compound  case  functional  remark  result
anatase titanium(IV) oxide  pair made of a N dopant on an O site and a N dopant on an O site (N(O)–N(O)), charge +1, spin 1/2, about Cs symmetry, nucleus: Ti with 5 O at 1.93 to 2.01 Å and 1 N at 2.05 Å, 2.05 Å from the atom with the most spin  r²SCAN on HSE06 geometries  hardly checked against measurements for such a metal; this charge is never the stable one; much of the isotropic part may be the PAW potential's error; the orbital term is left out, and may be large; in a test radical the isotropic part was over 25% off the all-electron value  ⁴⁷Ti isotropic hyperfine coupling constant 7.35 MHz
aqueous Ti-O scission with H3PO4 as the etching species (Ti(OH)3-OTi(OH)3 cluster for TiO2)  2 further explicit waters, etchant at 1 mol/L, a path on which the metal first binds the new group  r²SCAN-D4/SMD//B3LYP-D4  this method missed its lab check; B3LYP-D4 and ωB97M-V disagree, so the saddle may be misplaced; the metal has fewer neighbors than in many solids, so may react far more easily than its film; the metal may hold too few waters; ωB97M-V's barriers on metals are below measured ones; forms with a further bridge, which can be much lower, were left out  activation free energy at 25 °C (largest rise from the reactants or any earlier minimum, on or off the pathway) 56.2 kJ/mol; log10 of the Eyring rate constant per bond (s⁻¹) at 25 °C and 1 M etchant 2.9
amorphous 3:1:1 indium-gallium-zinc oxide  O atom (bonded to 2 In, 1 Ga and 1 Zn at 1.86 to 2.53 Å), defect-free, quenched sample 7  HSE06 on r²SCAN geometries  such values missed their lab check; a learned potential made the glass  oxygen-17 quadrupolar coupling C_Q 2.28 MHz
initially bare ZrN(100), after adsorbing 9.5 O per nm²  reaction H2O(g) → O(surface) + H2(g), 0.84 nm² cell  r²SCAN+rVV10  not checked against measurements; a rebuilt layer, which a real surface needn't reach; the slab may be too thin  mean reaction energy between zero coverage and this coverage -1.74 eV